DFT results

| Formula | Symmetry | Method | Result |
|---|---|---|---|
| BaSr2PbF8 | I4/mmm | r2SCAN | conduction-band density-of-states effective mass 4.9 m0; Nc at 300 K 2.8e+20 cm^-3; gap to the next-higher conduction band 0.76 eV; valence-band hole effective mass 4.2 m0; mdh* 6.8 m0; hole effective density of states (Nv) at 300 K 4.4e+20 cm^-3 |
| monoclinic C₂H₆FeO₆ | P2₁/c | r²SCAN+U+rVV10 | conduction-band density-of-states effective mass 8.6 m0; Nc at 300 K 6.3e+20 cm^-3; separation between the lowest conduction band and the next one of the same spin 0.11 eV; mdh* 26 m0; hole effective density of states (Nv) at 300 K 3.2e+21 cm^-3; energy separation to the next valence band of the same spin 0.12 eV |
| orthorhombic AgScZrSe₄ | Imma | r²SCAN+rVV10 | conduction-band density-of-states effective mass 0.30 m0; Nc at 300 K 4.1e+18 cm^-3; gap to the next-higher conduction band 0.13 eV; valence-band hole effective mass 0.48 m0; mdh* 0.60 m0; hole effective density of states (Nv) at 300 K 1.2e+19 cm^-3 |
| monoclinic GdAt₂Cl | C2/m | r²SCAN+rVV10 | conduction-band density-of-states effective mass 40 m0; Nc at 300 K 6.4e+21 cm^-3; separation between the lowest conduction band and the next one of the same spin 0.02 eV; valence-band hole effective mass 0.98 m0; in-plane effective mass of holes 1.2 m0; mdh* 1.1 m0 |
| triclinic C₁₈H₁₂F₃NO₃ | P-1 | r²SCAN+rVV10 | conduction-band density-of-states effective mass 15 m0; Nc at 300 K 1.4e+21 cm^-3; gap to the next-higher conduction band 0.04 eV; valence-band hole effective mass 24 m0; mdh* 13 m0; hole effective density of states (Nv) at 300 K 1.2e+21 cm^-3 |
| orthorhombic MgIn₂Br₃Cl | Immm | r²SCAN+rVV10 | conduction-band density-of-states effective mass 1.3 m0; Nc at 300 K 3.5e+19 cm^-3; gap to the next-higher conduction band 0.71 eV; valence-band hole effective mass 0.78 m0; mdh* 1.6 m0; hole effective density of states (Nv) at 300 K 5.1e+19 cm^-3 |
| tetragonal InSn₂Br₅ | I4/mcm | r²SCAN+rVV10 | conduction-band density-of-states effective mass 1.2 m0; Nc at 300 K 3.1e+19 cm^-3; gap to the next-higher conduction band 0.43 eV; valence-band hole effective mass 1.1 m0; mdh* 4.2 m0; hole effective density of states (Nv) at 300 K 2.1e+20 cm^-3 |
| monoclinic La₂NiGaO₆ | C2/m | r²SCAN+U | conduction-band density-of-states effective mass 2.5 m0; Nc at 300 K 9.7e+19 cm^-3; separation between the lowest conduction band and the next one of the same spin 4.08 eV; separation between Ec↑ and Ec↓ 1.54 eV; valence-band hole effective mass 1.0 m0; mdh* 0.82 m0 |
| orthorhombic Sr₂SnSe₃ | Immm | r²SCAN+rVV10 | conduction-band density-of-states effective mass 0.99 m0; Nc at 300 K 2.5e+19 cm^-3; gap to the next-higher conduction band 1.24 eV; valence-band hole effective mass 0.38 m0; mdh* 3.0 m0; hole effective density of states (Nv) at 300 K 1.3e+20 cm^-3 |
| triclinic C₉H₁₄N₄NiS₄ | P-1 | r²SCAN+rVV10 | conduction-band density-of-states effective mass 9.9 m0; Nc at 300 K 7.8e+20 cm^-3; gap to the next-higher conduction band 0.01 eV; valence-band hole effective mass 7.4 m0; mdh* 8.0 m0; hole effective density of states (Nv) at 300 K 5.7e+20 cm^-3 |
| protoamphibole Mg₇Si₈O₂₂F₂ | - | r2SCAN | conduction-band density-of-states effective mass 0.48 m0; Nc at 300 K 8.3e+18 cm^-3; gap to the next-higher conduction band 0.38 eV; valence-band hole effective mass 5.7 m0; mdh* 5.5 m0; hole effective density of states (Nv) at 300 K 3.3e+20 cm^-3 |
| triclinic C₂₄H₂₀N₆O₂ | P-1 | r²SCAN+rVV10 | conduction-band density-of-states effective mass 5.7 m0; Nc at 300 K 3.4e+20 cm^-3; gap to the next-higher conduction band 0.34 eV; mdh* 19 m0; hole effective density of states (Nv) at 300 K 2.1e+21 cm^-3; energy spacing of the two uppermost valence bands 1.10 eV |
| SrCa3N2Br2 | Pm | r2SCAN | conduction-band density-of-states effective mass 0.80 m0; Nc at 300 K 1.8e+19 cm^-3; gap to the next-higher conduction band 0.09 eV; valence-band hole effective mass 12 m0; mdh* 15 m0; hole effective density of states (Nv) at 300 K 1.5e+21 cm^-3 |
| cubic Tm₂HgSe₄ | Fd-3m | r²SCAN+rVV10 | conduction-band density-of-states effective mass 0.064 m0; Nc at 300 K 4.1e+17 cm^-3; gap to the next-higher conduction band 1.36 eV; valence-band hole effective mass 0.76 m0; mdh* 1.9 m0; hole effective density of states (Nv) at 300 K 6.7e+19 cm^-3 |
| hexagonal LiBaPO₄ | P6₃ | r2SCAN | conduction-band density-of-states effective mass 0.58 m0; Nc at 300 K 1.1e+19 cm^-3; gap to the next-higher conduction band 1.01 eV; valence-band hole effective mass 7.3 m0; mdh* 16 m0; hole effective density of states (Nv) at 300 K 1.6e+21 cm^-3 |
| monoclinic C₁₀H₂₂N₄S₂ | P2₁/c | r²SCAN+rVV10 | conduction-band density-of-states effective mass 2.5 m0; Nc at 300 K 9.8e+19 cm^-3; gap to the next-higher conduction band 0.03 eV; valence-band hole effective mass 5.1 m0; mdh* 5.9 m0; hole effective density of states (Nv) at 300 K 3.6e+20 cm^-3 |
| metavariscite AlPO₄·2H₂O | - | r2SCAN | conduction-band density-of-states effective mass 0.51 m0; Nc at 300 K 9e+18 cm^-3; gap to the next-higher conduction band 1.54 eV; valence-band hole effective mass 3.1 m0; mdh* 4.4 m0; hole effective density of states (Nv) at 300 K 2.3e+20 cm^-3 |
| Na5CaH7 | Cmcm | r2SCAN | conduction-band density-of-states effective mass 1.0 m0; Nc at 300 K 2.5e+19 cm^-3; gap to the next-higher conduction band 0.00 eV; valence-band hole effective mass 3.2 m0; mdh* 8.2 m0; hole effective density of states (Nv) at 300 K 5.9e+20 cm^-3 |
| Cs5TcO4Cl2 | Amm2 | r²SCAN+rVV10 | conduction-band density-of-states effective mass 2.5 m0; Nc at 300 K 9.9e+19 cm^-3; separation between the lowest conduction band and the next one of the same spin 0.02 eV; valence-band hole effective mass 35 m0; mdh* 13 m0; hole effective density of states (Nv) at 300 K 1.1e+21 cm^-3 |
| tetragonal SrMnCl₄ | I4₁/amd | r²SCAN+U+rVV10 | conduction-band density-of-states effective mass 1.2 m0; Nc at 300 K 3.3e+19 cm^-3; separation between the lowest conduction band and the next one of the same spin 0.13 eV; valence-band hole effective mass 5.1 m0; mdh* 11 m0; hole effective density of states (Nv) at 300 K 8.9e+20 cm^-3 |
| trigonal NaBaScCl₆ | P-31c | r²SCAN+rVV10 | conduction-band density-of-states effective mass 23 m0; Nc at 300 K 2.7e+21 cm^-3; gap to the next-higher conduction band 0.00 eV; valence-band hole effective mass 8.8 m0; mdh* 15 m0; hole effective density of states (Nv) at 300 K 1.5e+21 cm^-3 |
| trigonal FrNd(SO₄)₂ | P-3 | r2SCAN | conduction-band density-of-states effective mass 1.8 m0; Nc at 300 K 5.9e+19 cm^-3; gap to the next-higher conduction band 0.18 eV; valence-band hole effective mass 9.2 m0; mdh* 15 m0; hole effective density of states (Nv) at 300 K 1.5e+21 cm^-3 |
| tetragonal CaZnNiF₆ | P4₂nm | r²SCAN+U | conduction-band density-of-states effective mass 23 m0; Nc at 300 K 2.7e+21 cm^-3; separation between the lowest conduction band and the next one of the same spin 0.00 eV; valence-band hole effective mass 28 m0; mdh* 19 m0; hole effective density of states (Nv) at 300 K 2.1e+21 cm^-3 |
| monoclinic Cs₃CeSc₂S₆ | C2/m | r²SCAN+rVV10 | conduction-band density-of-states effective mass 0.89 m0; Nc at 300 K 2.1e+19 cm^-3; separation between the lowest conduction band and the next one of the same spin 0.36 eV; separation between Ec↑ and Ec↓ 0.04 eV; mdh* 21 m0; hole effective density of states (Nv) at 300 K 2.3e+21 cm^-3 |
| orthorhombic Ba₃NbAs₃O | Pnma | r²SCAN+rVV10 | conduction-band density-of-states effective mass 2.5 m0; Nc at 300 K 9.8e+19 cm^-3; gap to the next-higher conduction band 0.00 eV; valence-band hole effective mass 0.91 m0; mdh* 1.4 m0; hole effective density of states (Nv) at 300 K 4.3e+19 cm^-3 |
| orthorhombic K₂TeSe₂ | Cmc2₁ | r²SCAN+rVV10 | conduction-band density-of-states effective mass 1.3 m0; Nc at 300 K 3.6e+19 cm^-3; gap to the next-higher conduction band 0.18 eV; valence-band hole effective mass 0.70 m0; mdh* 1.1 m0; hole effective density of states (Nv) at 300 K 3e+19 cm^-3 |
| triclinic C₂₄H₂₄N₁₀O₂Pd | P-1 | r²SCAN+rVV10 | conduction-band density-of-states effective mass 1.7 m0; Nc at 300 K 5.4e+19 cm^-3; gap to the next-higher conduction band 0.33 eV; valence-band hole effective mass 45 m0; mdh* 16 m0; hole effective density of states (Nv) at 300 K 1.7e+21 cm^-3 |
| Cs2GeTe3O12 | R-3m | r2SCAN | conduction-band density-of-states effective mass 0.28 m0; Nc at 300 K 3.6e+18 cm^-3; gap to the next-higher conduction band 4.30 eV; valence-band hole effective mass 3.0 m0; mdh* 7.6 m0; hole effective density of states (Nv) at 300 K 5.3e+20 cm^-3 |
| cubic K₂PtBr₆ | - | r²SCAN+rVV10 | conduction-band density-of-states effective mass 0.91 m0; Nc at 300 K 2.2e+19 cm^-3; gap to the next-higher conduction band 1.18 eV; valence-band hole effective mass 1.3 m0; mdh* 5.5 m0; hole effective density of states (Nv) at 300 K 3.2e+20 cm^-3 |
| triclinic KNa₂MnBr₆ | P1 | r²SCAN+U+rVV10 | conduction-band density-of-states effective mass 7.8 m0; Nc at 300 K 5.4e+20 cm^-3; separation between the lowest conduction band and the next one of the same spin 4.21 eV; separation between Ec↑ and Ec↓ 2.98 eV; valence-band hole effective mass 13 m0; mdh* 8.7 m0 |
| tetragonal Zn₂PdO₄ | P4₁22 | r2SCAN | conduction-band density-of-states effective mass 2.3 m0; Nc at 300 K 8.8e+19 cm^-3; gap to the next-higher conduction band 0.00 eV; valence-band hole effective mass 5.9 m0; mdh* 16 m0; hole effective density of states (Nv) at 300 K 1.6e+21 cm^-3 |
| triclinic C₆H₁₂N₁₀O₃ | P-1 | r²SCAN+rVV10 | conduction-band density-of-states effective mass 9.3 m0; Nc at 300 K 7.1e+20 cm^-3; gap to the next-higher conduction band 0.03 eV; mdh* 20 m0; hole effective density of states (Nv) at 300 K 2.2e+21 cm^-3; energy spacing of the two uppermost valence bands 0.20 eV |